vanadium(II) oxide (VO), film with its surfaces parallel to the (112̄0) planes, t ≈ 9 Å, outermost O atoms replaced with S | PBEsol | mean nearest-neighbor separation 2.075 Å | out-of-plane distance between the outermost atoms 9.216 Å | first-neighbor distance from a substitutional site to the film's host atoms 2.259 Å
BaMgAu, film with its surfaces parallel to the (101) planes, roughly 12 angstroms thick, using the ordered phase's crystallographic axes, outermost gold atoms replaced by germanium | PBEsol | mean nearest-neighbor separation 2.912 Å | out-of-plane distance between the outermost atoms 10.70 Å | first-neighbor distance from a substitutional site to the film's host atoms 2.603 Å
YAgS2 in C2/m, (110) surface, 11.5 Å film | HSE06 | mean nearest-neighbor separation 2.507 Å | vertical distance between the film's topmost and bottommost nuclei 10.78 Å | minimum atomic pair distance r_min 2.376 Å
CaMgPt₂Al₂ (101̄0) surface in P3̄m1, thickness t = 11.4 Å | r²SCAN | mean nearest-neighbor separation 2.621 Å | vertical distance between the film's topmost and bottommost nuclei 10.05 Å | minimum atomic pair distance r_min 2.380 Å
Au₂Sn₃ (101̄0) surface in R3̄c, thickness t = 8.4 Å | r²SCAN | mean nearest-neighbor separation 2.757 Å | vertical distance between the film's topmost and bottommost nuclei 6.415 Å | minimum atomic pair distance r_min 2.691 Å
CsCl-type LiTl (1 1 0) surface, thickness t = 7.2 Å | r²SCAN | mean nearest-neighbor separation 2.967 Å | vertical distance between the film's topmost and bottommost nuclei 5.015 Å | minimum atomic pair distance r_min 2.942 Å
Mg₂CuAl (1 1 0) surface in P4mm, thickness t = 6.4 Å | r²SCAN | mean nearest-neighbor separation 2.643 Å | vertical distance between the film's topmost and bottommost nuclei 4.652 Å | minimum atomic pair distance r_min 2.421 Å
Hg₃STe₂ (1 0 0) surface in Cmc2₁, thickness t = 20.0 Å | r²SCAN | mean nearest-neighbor separation 2.648 Å | vertical distance between the film's topmost and bottommost nuclei 18.32 Å | minimum atomic pair distance r_min 2.527 Å
Mo₂Pd₃ (1 1 0) surface in I4/mmm, thickness t = 3.8 Å | r²SCAN | mean nearest-neighbor separation 2.575 Å | vertical distance between the film's topmost and bottommost nuclei 1.963 Å | minimum atomic pair distance r_min 2.476 Å
Y₂PdAg (1 1 0) surface in P4/mmm, thickness t = 9.9 Å | r²SCAN | mean nearest-neighbor separation 2.905 Å | vertical distance between the film's topmost and bottommost nuclei 7.620 Å | minimum atomic pair distance r_min 2.835 Å
IrTe₅ (0 1 0) surface in C2/m, thickness t = 4.1 Å | r²SCAN | mean nearest-neighbor separation 2.591 Å | vertical distance between the film's topmost and bottommost nuclei 2.709 Å | minimum atomic pair distance r_min 2.510 Å
CaLaPd₄Ga₂ (112̄0) surface in P6̄m2, thickness t = 4.4 Å | r²SCAN | mean nearest-neighbor separation 2.564 Å | vertical distance between the film's topmost and bottommost nuclei 2.513 Å | minimum atomic pair distance r_min 2.468 Å